First-principles data

1. gas-phase reaction between AlH(CH3)2 and atomic H yielding AlH(CH2)(CH3) and H2 by abstraction: ωB97M-V//ωB97X-D3(BJ) (remark: this method missed its lab check on activation energies) enthalpy barrier at 298 K with respect to the free reactants on the doublet potential energy surface 29.2 kJ/mol